According to PET-OMAD-S (machine-learned potential), tetragonal Pd₄Se (P4̄2₁c, #114) ([001] axis strained by +3.6%, remaining dimensions unchanged) (remark: without LO-TO splitting) has a highest-frequency Γ mode without LO–TO splitting of 217 cm-1.